First-principles data

According to r2SCAN on HSE06 geometries, Cl on C's site next to Ti on Si's site in 4H-SiC in P63mc (4H polytype, charge 0, spin 1/2, on the quasi-cubic site of C and the quasi-cubic site of Si, about Cs symmetry) (remark: the ground state is unsure) has a N↑ − N↓ summed over all C atoms of 0.12 electrons, a N↑ − N↓ summed over all Cl atoms of 0.03 electrons, a N↑ − N↓ summed over all Si atoms of 0.15 electrons and a N↑ − N↓ summed over all Ti atoms of 0.70 electrons.
At the HSE06 level, a Si dangling bond (backed by three Si, a centre of the Pb family) near the interface of SiO2 on Si(001) (0.9 Å into the Si from interface 1, total charge 0, reaction: Si-F + H2O → Si-OH + HF) (remark: one path at one site in one model; the reactants have a lower arrangement; the products have a lower arrangement; not checked against measurements) shows a total-energy change from initial to final state of 0.02 eV.
According to HSE06 on HSE06+D3(BJ) geometries, a Hf atom (bonded to 6 O at 2.06 to 2.36 Å; 2.1 Å from the defect's centre; 5.4 Å into the amorphous HfO2 from the interface) at an O vacancy (charge 0; 6.2 Å into the amorphous HfO2 from the interface) in a stack of amorphous HfO2 film on a monolayer of WS2 (remark: one small model of the interface) has an IAO partial charge on Hf in the ground state of 1.27 e.
At the r2SCAN level, an O atom (neighbours Ga at 1.88 Å (which has 4 O), Zn at 2.06 Å (4 O), Zn at 2.09 Å (4 O), In at 2.17 Å (5 O); 2.38 Å from the defect) at an O vacancy (charge +2; the missing O was bonded to 1 Ga and 3 Zn; nearest metals Zn at 2.2 Å, Ga at 2.3 Å, Zn at 2.5 Å, Zn at 2.6 Å and Ga at 3.1 Å) in a-InGaZnO (In:Ga:Zn = 1:3:6) (remark: such values missed their lab check; a learned potential made the glass; includes a lasting rearrangement of the glass) shows a ¹⁷O NMR quadrupolar coupling parameter C_Q of -2.20 MHz and an electric-field-gradient (EFG) asymmetry η of 0.73.
According to DD-PBE0 on HSE06 geometries, the (Cl_{O}–Ta_{Zr}) defect complex in m-zirconia (charge -1, spin 1/2, on the O site with 3 Zr at a mean 2.09 Å, about C1 symmetry, nucleus: Zr with 6 O at 2.03 to 2.26 Å and 1 Cl at 2.60 Å, 3.64 Å from the atom with the most spin) (remark: hardly checked against measurements for such a metal; this charge is never the stable one; the isotropic part lacks core polarization) has a ⁹¹Zr anisotropic hyperfine coupling constant b (A∥ = a + 2b) of -0.93 MHz.
At the RPBE on rescaled r2SCAN geometries level, an unsupported (111) film with a thickness of 1.18 nm, made of molybdenum in Im-3m, cubic (thickness: 13 atomic layers, top-side adsorbate: ordered N at 5.8 atoms/nm², temperature: 300 K, transport direction: [1-21]) (remark: not checked against measurements) shows a G_ball/W (ΔEF = -0.2 eV) of 8.06 G₀/nm, a G_ball/W (ΔEF = -0.1 eV) of 8.61 G₀/nm, a G_ball/W (ΔEF = +0.1 eV) of 5.42 G₀/nm and a G_ball/W (ΔEF = +0.2 eV) of 5.67 G₀/nm.
According to r2SCAN+rVV10, a single Pt adatom on Si(111), with one Cl on each top Si atom (remark: the adatom is metastable, as it's lower once it enters or rearranges the surface; it lies within the top layers, so is no ordinary adatom) has a nearest Si neighbor distance at the minimum-energy binding site of 2.37 Å, a had at the global-minimum site (zero at the clean surface's outermost atom) of -2.18 Å and an unsigned Hirshfeld spin moment of the adatom in its ground-state adsorption site of 0.00 μB.
According to r2SCAN on r2SCAN+rVV10 geometries, the reaction Ge-Se + HCl → Ge-Cl + H-Se of one molecule with one Ge-Se bond in GeSe (amorphous) (at a typical bond of length 2.43 Å, where the Ge under attack has 2 Se and 1 Ge neighbors and the departing Se has 2 Ge, at 104° to the bond) (remark: the same calculation in r2SCAN+rVV10 missed its lab check on reaction energies; a learned potential made the glass; the attacked bond doesn't fully break) has an energy of reaction from the separated gas molecule and glass, negative when energetically favored of 0.88 eV.